Computed values

Mo on Nb's site in GeNb2O6 (C2/c) was studied in r2SCAN, against HSE06's band edges, where its defect's donor level, below the conduction-band bottom equals 1.18 eV, its defect's acceptor level, above the valence-band top equals 1.95 eV, its defect's deepest level, from the nearer band edge equals 1.18 eV, its peak of the defect's emission equals 0.91 eV and its defect's classical barrier to capture equals 0.32 eV.

Within r2SCAN+rVV10, against HSE06's band edges, a N interstitial (N_i) in Bi4As2Se3 (P-3m1) is found to have a defect's donor level, below the conduction-band bottom of 0.50 eV, a defect's acceptor level, above the valence-band top of 0.32 eV and a defect's deepest level, from the nearer band edge of 0.30 eV.

Within r2SCAN, against HSE06's band edges, an O interstitial (O_i) in ordered Cd0.25Zn0.75S (P-43m) is found to have a defect's donor level, below the conduction-band bottom of 2.37 eV, a defect's acceptor level, above the valence-band top of 2.17 eV and a defect's deepest level, from the nearer band edge of 0.77 eV.

Within r2SCAN, against HSE06's band edges, Rh substituting for Ta (Rh_Ta) in LiTa3O8 (P21/c) is found to have a defect's donor level, below the conduction-band bottom of 3.72 eV, a defect's acceptor level, above the valence-band top of 1.99 eV and a defect's deepest level, from the nearer band edge of 2.54 eV.

Within r2SCAN, against HSE06's band edges, P substituting for S (P_S) in Ag3AsS4 (silver thioarsenate) (Pmn21) is found to have a defect's donor level, below the conduction-band bottom of 1.07 eV, a defect's deepest level, from the nearer band edge of 0.50 eV and a dopant acceptor level above the valence-band top of 1.11 eV.

A Na interstitial (Na_i) in In2SnS (I-42d) was studied in a hydrogen-like model (on r2SCAN+rVV10's band mass) (remark: a hydrogen-like estimate), where its defect's donor level, below the conduction-band bottom equals 0.00 eV and its defect's deepest level, from the nearer band edge equals 0.00 eV.

Within a hydrogen-like model (on r2SCAN's band mass), F substituting for O (F_O) in ordered Sn0.75Ge0.25O2 (Immm) (remark: a hydrogen-like estimate) is found to have a defect's donor level, below the conduction-band bottom of 0.02 eV and a defect's deepest level, from the nearer band edge of 0.02 eV.

Within r2SCAN+rVV10, against HSE06's band edges, a Ni interstitial (Ni_i) in AgCuIn2Te2Se2 (C2) is found to have a defect's donor level, below the conduction-band bottom of 0.20 eV and a defect's deepest level, from the nearer band edge of 0.20 eV.

Within r2SCAN+rVV10, against HSE06's band edges, a Zn interstitial (Zn_i) in Ag2GeSe2S (Cmc21) is found to have a defect's donor level, below the conduction-band bottom of 0.33 eV and a defect's deepest level, from the nearer band edge of 0.51 eV.

Ag on La's site in La3Ga5O12 (Ia-3d) was studied in r2SCAN, against HSE06's band edges, where its defect's donor level, below the conduction-band bottom equals 4.00 eV, its defect's acceptor level, above the valence-band top equals 1.45 eV and its defect's deepest level, from the nearer band edge equals 2.34 eV.

Within r2SCAN, against HSE06's band edges, a S interstitial (S_i) in calcium metagermanate perovskite (Pnma) is found to have a defect's donor level, below the conduction-band bottom of 1.48 eV and a defect's deepest level, from the nearer band edge of 1.90 eV.

Within r2SCAN, against HSE06's band edges, Fe substituting for Si (Fe_Si) in zinc-blende silicon carbide is found to have a defect's donor level, below the conduction-band bottom of 1.22 eV and a defect's acceptor level, above the valence-band top of 1.55 eV.

Vanadium substituting for Ge in Ag2ZnGeTe4 (I-4) was studied in r2SCAN+rVV10, against HSE06's band edges, where its defect's donor level, below the conduction-band bottom equals 0.89 eV, its defect's acceptor level, above the valence-band top equals 0.30 eV, its defect's deepest level, from the nearer band edge equals 0.30 eV, its peak of the defect's emission equals 0.50 eV and its defect's classical barrier to capture equals 0.65 eV.

A H interstitial (H_i) in Ca2ZrO4 (Pbam) was studied in r2SCAN, against HSE06's band edges, where its defect's donor level, below the conduction-band bottom equals 1.96 eV, its defect's acceptor level, above the valence-band top equals 3.51 eV, its defect's deepest level, from the nearer band edge equals 1.96 eV and its formation energy of interstitial H⁺ at the valence-band top, from H2 gas equals -1.80 eV.

Within r2SCAN, against HSE06's band edges, an O self-interstitial (O_i) in TiSn4O10 (P-1) is found to have a defect's donor level, below the conduction-band bottom of 2.83 eV, a defect's acceptor level, above the valence-band top of 2.86 eV and a defect's deepest level, from the nearer band edge of 0.87 eV.

As substituting for Si (As_Si) in α-quartz silicon dioxide was studied in r2SCAN, against HSE06's band edges, where its defect's donor level, below the conduction-band bottom equals 3.57 eV, its defect's acceptor level, above the valence-band top equals 4.51 eV and its defect's deepest level, from the nearer band edge equals 3.57 eV.